Calculated properties

crystal & space group & system & functional & remark & result \\
\hline
H6 Li1 Mg1 Rh1 & F-43m, #216 & - & MACE-MPA-0 (machine-learned potential) & - & G$_{VRH}$ 40.22 GPa; VRH Young's modulus 97.23 GPa; elastic constant C$_{11}$ 103.8 GPa; elastic constant C$_{12}$ 31.51 GPa; elastic constant C$_{44}$ 43.20 GPa; polycrystalline Poisson's ratio ν (Hill average) 0.209 \\
F2 H1 Tl1 & R-3m, #166 & [0001] axis strained uniaxially by -0.5% & DFT-PBEsol & - & V/N 19 Å3/atom \\
Mg1 Sc1 Se2 & P4/mmm, #123 & - & PET-OMat-S (machine-learned potential) & without LO-TO splitting & top zone-centre optical mode 234 cm-1 \\
Mg6Al2N & Fm-3m & - & PET-OMat-S (machine-learned potential) & - & bulk modulus B 55 GPa \\
Au1 Pd3 Sn2 & P-3m1, #164 & - & AM05 & - & V/N 17 Å3/atom \\
Bi1 Rh1 S1 & P2$_{1}$3, #198 & - & SCAN & - & V/N 19 Å3/atom \\
Cd1 Se1 Te1 Zn1 & R3m, #160 & - & r²SCAN+rVV10 & - & computed VBM–CBM gap 0.3 eV \\
Cd1 Cu2 O8 V2 Zn1 & C2/m, #12 & biaxially strained by +1.5% in the (001) plane & DFT-PBEsol & without LO-TO splitting & top zone-centre optical mode 813 cm-1 \\
Co1 F6 Tl1 & R-3, #148 & - & hybrid DFT (HSE06) & - & magnetization M 0.5 μB per atom \\
chair graphane (CH) & - & - & MN12-SX & - & computed smallest valence-to-conduction band gap at the same k-point 4.355 eV \\
Al2 Ru1 Ti1 & F-43m, #216 & - & HSEsol & - & computed VBM–CBM gap 0.9 eV \\
Br1 Cl1 O4 Pb2 Sb2 & Amm2, #38 & - & DFT-PBEsol & - & V/N 19 Å3/atom \\
Hg5S4Se & Imm2 & - & N12 & doubtful: it includes the strain energy of another functional's geometry & ΔE$_{f}$ -0.1 eV per atom \\
Be2Zn3CdSeS3Te2 & P1 & - & DFT (r2SCAN) & - & ΔE$_{f}$ -0.8 eV per atom \\
Mo1 Ru4 Y3 & P4/mmm, #123 & - & hybrid DFT (HSE06) & without LO-TO splitting & top zone-centre optical mode 251 cm-1 \\
Al1 In1 Te3 & P2$_{1}$/m, #11 & - & DFT (LDA) & - & electron band mass 0.44 m_e \\
Bi1 Ga1 In5 P5 & Pmm2, #25 & - & hybrid DFT (HSE06) & - & computed VBM–CBM gap 0.0 eV \\
Ba2BiSbO6 & R-3 & -1% biaxial strain in the (0001) plane & DFT-PBEsol & - & energy difference ΔE with respect to the unstrained lattice 2.122 meV per atom; mean biaxial stress (tension positive) -2.180 GPa \\
Cs2 F6 Mn1 V1 & Fm-3m, #225 & in the unit cell of Rb$_{2}$VMnF$_{6}$ & PBEsol+U & - & largest local spin magnetic moment μ$_{spin}$ 4.431 Bohr magnetons \\
Pt1 Ru3 & Pm-3m, #221 & - & DFT (LDA) & - & frequency of the lowest Γ-point optical mode (negative values denote imaginary frequencies) 137.7 cm-1 \\
BeNbOsGa & F-43m & - & LAK & - & harmonic average of the effective mass of holes over crystal directions 0.355 m_e \\
Fe1 Ga1 & Cmcm, #63 & - & vdW-DF-C09 & not the ground state & computed VBM–CBM gap 0.0 eV \\
Ni1 Pd5 & P4/mmm, #123 & - & DFT (r2SCAN) & - & elastic constant C$_{13}$ 165.2 GPa; elastic constant C$_{33}$ 229.2 GPa; elastic constant C$_{44}$ 52.69 GPa; largest local spin magnetic moment μ$_{spin}$ 1.095 Bohr magnetons; polycrystalline Poisson's ratio ν (Hill average) 0.374; longitudinal wave velocity of the polycrystalline aggregate 4.705 km s⁻¹ \\
Be1 Sb4 Si2 Zn1 & I-4, #82 & - & hybrid DFT (HSE06) & - & electron band mass 0.35 m_e \\
Ir1 Mo2 Si3 & P4/mmm, #123 & biaxially strained by +2% in the (110) plane & vdW-DF-cx & - & V/N 14 Å3/atom \\
CsCaCuSe2 & Cmme & - & DFT-PBEsol & - & direction-averaged optical dielectric constant 4.600; polarization-averaged long-wavelength refractive index 2.145 \\
Mg3HgS2Se2 & Pmm2 & - & DFT-PBEsol & - & V/N 25 Å3/atom \\
MnFePtAl & F-43m & - & DFT (LDA) & - & magnetization M 1.0 μB per atom \\
Al3 Cu1 Pt1 Ru1 & I4/mmm, #139 & - & DFT (r2SCAN) & - & density of electronic states g(E) within roughly 0.4 eV on either side of the Fermi level 0.228 states/eV per atom; max. Γ phonon freq. (computed cell) 386.1 cm-1 \\
Ga2 Pd1 Rh3 & P-3m1, #164 & - & PET-OMat-S (machine-learned potential) & - & V/N 14 Å3/atom \\
TaBiO5 & P4/n & - & hybrid DFT (HSE06) & - & computed VBM–CBM gap 2.1 eV \\
Al1 As2 In2 N1 & P3m1, #156 & - & DFT-PBEsol & - & V/N 22 Å3/atom \\